DFT results

ScAlN2 (P-4m2) (on the lattice of GaAlN2) was studied in PBE, where its computed band gap equals 1.92 eV. Within GW (G0W0@PBE), GaN₃ScY (P3m1, No. 156) is found to have a computed band gap of 1.53 eV.